{"formula": "AuRhGeS₄", "sg": "Imma", "xc": "HSE06", "calculated smallest direct gap [eV]": 1.379, "hole mass (harmonic mean over directions) [m_e]": 0.733, "median energy of the optical transitions [eV]": 4.013}